DFT results

PBEsol gives zirconium disulphide (I-42d, No. 122) (remark: doubtful) a hole mass (harmonic mean over directions) of 1.820 m_e. PBE predicts that Si2GeO6 (C222, No. 21) (+0.8% [100] uniaxial strain) has an energy relative to the unstrained cell of 0.308 meV/atom and a uniaxial stress, positive in tension of 0.962 GPa. HSEsol predicts that Pb2O3 (P21/c) has a computed smallest direct gap of 2.098 eV. PBEsol gives CoCu3 (P63/mmc, No. 194) a density of states within about 0.2 eV of the Fermi level of 1.129 states/eV per atom, a spin polarisation near the Fermi level of -70.93 % and a largest spin moment on one atom of 1.309 μB.